Simulation summary

PBEsol run on Ga5PtSc3(10-10) surface (P-62m), 22.9 Å film finished: work function = 3.78 eV
LDA run on AlCo2YC(100) surface (Cmcm), 5.7 Å film finished: work function = 4.40 eV
HSE06 run on ordered ScTe0.5Se0.5(11-20) surface (P-6m2), 9.7 Å film finished: work function = 3.21 eV
r²SCAN run on Ru2CsAs2(101) surface (I4/mmm), 7.7 Å film finished: work function = 3.82 eV
r²SCAN run on WV2Si2(100) surface (P4/mbm), 12.9 Å film finished: work function = 4.73 eV
PBEsol run on Al2Y4O, (100)-cut slab, about 11 Å thick (on the ordered crystal's own axes), with Er for the outermost Y finished: work function = 3.01 eV
WC run on Heusler GaCu2Sc(110) surface, 10.8 Å film finished: work function = 3.58 eV
LDA run on SnTiZr(10-10) surface (P-62m), 19.3 Å film finished: work function = 3.58 eV
v2-sregTM run on PdRuSc2(110) surface (P4/mmm), 4.6 Å film finished: work function = 3.92 eV
PBEsol run on Pd2Zn5, (100) film, about 13 Å thick, with Li for the outermost Zn finished: work function = 3.59 eV
GAM run on PdPtCo2(100) surface (P4/nmm), 4.0 Å film finished: work function = 4.40 eV
r2SCAN+rVV10 run on Y2Zn6Ge3 (P-62m), (10-10) surface, 19.4 Å film finished: work function = 3.88 eV
PBEsol run on V2PdTe6, Ir_V in a sheet, 1 in 6 finished: work function = 4.79 eV
HISS run on CoRh4(110) surface (I4/m), 12.5 Å film (remark: doubtful) finished: work function = 4.25 eV
HSE06 run on AgAuPdLa(11-20) surface (R3m), 6.9 Å film finished: work function = 3.73 eV
PBEsol run on Ag4CuIn (P4/mmm), (110) surface, 6.3 Å film finished: work function = 4.40 eV